{"compound": "Sr on CdZnTe2(110)", "method": "r²SCAN with HSE06 band edges", "remark": "this method failed a lab check: a barrier's change between two contacts on one III–V crystal; this method failed a lab check: a barrier's change between two nitrides or other such compounds on Si or Ge", "n-type Schottky barrier height [eV]": 0.00, "p-type Schottky barrier height [eV]": 1.48}
{"compound": "I4/mmm In(101) on I-42d AgInS2(101)", "method": "r²SCAN+rVV10 with HSE06 band edges", "remark": "this method failed a lab check: a barrier's change between two metals on one substrate", "n-type Schottky barrier height [eV]": 0.17, "p-type Schottky barrier height [eV]": 1.28}